Calculated properties

barium scandium gallium oxide Ba2ScGaO5 (space group Imma, No. 74); r2SCAN shifted to the HSE06 gap; refractive index at 589 nm (along a) 1.96; refractive index at 589 nm (along b) 1.96; refractive index at 589 nm (along c) 1.98
rubidium zinc indium bromide RbZnInBr4 (space group P21/m, No. 11); r2SCAN+rVV10 shifted to the HSE06 gap; refractive index at 589 nm (along b) 1.98; refractive index at 589 nm (at 32° from a) 1.99; refractive index at 589 nm (at 13° from c) 2.05